Within SevenNet-l3i5 (machine-learned potential), a neutral vacancy on the iron sublattice (V_Fe) (site 1 of 4) in Fe₁₁Co₅ (space group No. 123) (Fe-rich limit, 32-atom supercell) is found to have an energy of formation of 1.91 eV. Within PBEsol, a neutral Ga-on-Li antisite in LiRh4GaO8 (space group F-43m) (56-atom cell, from the pure elements) is found to have an energy of formation of 2.50 eV. A neutral vacancy on the carbon sublattice (V_C) (next to 1 Mo, 2 Nb and 3 Ta) in Ta₄NbMo₂C₇ (space group No. 8) (42-atom supercell, elemental reference states) was studied in r²SCAN, where its energy of formation equals 0.35 eV. A neutral copper-on-silver antisite (Cu_Ag) (12-fold site) in AgCu₂ (space group No. 12) (Ag-rich limit, 36-atom supercell) was studied in PET-MAD-S 1.6 (machine-learned potential), where its energy of formation equals 0.27 eV.